When Cs6BiSbSe6 (R3m) is calculated with HSE06, the calculated lowest direct bandgap is 2.528 eV, the hole effective mass (harmonic mean over directions) is 2.253 m0 and the median photon energy hν for optical transitions is 6.166 eV.

We ran HSE06+D3 on C18H10Cl2Bi2 (P2_1/c) and found that its calculated lowest direct bandgap is 3.473 eV.

When Ba3SnF2 (Cmcm) (under 1 GPa) is calculated with HSE06, the calculated lowest direct bandgap is 1.390 eV and the median photon energy hν for optical transitions is 2.575 eV.

When HgCN2 (P2_1/c) (under 8 GPa) is calculated with LMBJ, the calculated lowest direct bandgap is 2.615 eV.

We ran r²SCAN+D4 on ordered Zn0.75Hg0.25Se (Cm) and found that its calculated lowest direct bandgap is 0.955 eV.

When TiSn3SSe7 (P3m1) (at 4 GPa) is calculated with HSE12, the calculated lowest direct bandgap is 1.200 eV.

When NaSrHfNbO6 (F-43m) is calculated with B1WC, the calculated lowest direct bandgap is 3.892 eV.

We ran r²SCAN on Ca4Zn2N2AsP (Pm) (at the lattice parameters of Sr4Zn2N2AsP) and found that its calculated lowest direct bandgap is 1.072 eV.

When YInCu2Te4 (P2/m) is calculated with M08-HX, the calculated lowest direct bandgap is 2.813 eV and the median photon energy hν for optical transitions is 6.292 eV.

When ordered TlRbTe0.5Se0.5 (C2/c) is calculated with r²SCAN, the calculated lowest direct bandgap is 0.961 eV.

When ordered WS1.5Se0.5 (Cm) (biaxially strained by -1.2% in the (100) plane) is calculated with r²SCAN+D3(BJ), the calculated lowest direct bandgap is 1.678 eV.

When ordered Ba1.5Ca0.5SnO4 (P-3m1) is calculated with HSE06, the calculated lowest direct bandgap is 4.590 eV.